Computed values

## Mn8Ni6ZnGaSb8 [F-43m, no. 216]
r²SCAN results
volume: 18.2 Å³ per atom